Calculations on the neutral helium interstitial in Nb₂SC MAX phase (32-atom cell, from the pure elements) with rSCAN (remark: doubtful: it includes the strain energy of another functional's geometry) yield a defect formation energy of 3.4 eV.

With r2SCAN, we obtain for a neutral missing thallium atom in TlAsTe₂ [R3m] (28-atom cell, from the pure elements) a defect formation energy of 0.9 eV.

With PBEsol, we obtain for neutral antisite arsenic on the antimony sublattice (next to 3 Al and 1 Ga) in Ga₃Al₃As₄Sb₂ [P3m1] (48-atom cell, from the pure elements) a defect formation energy of -0.7 eV.

With PBEsol, we obtain for a neutral missing phosphorus atom in Ta₅Ni₄P₄ [P-1] (26-atom cell, from the pure elements) a defect formation energy of 4.0 eV.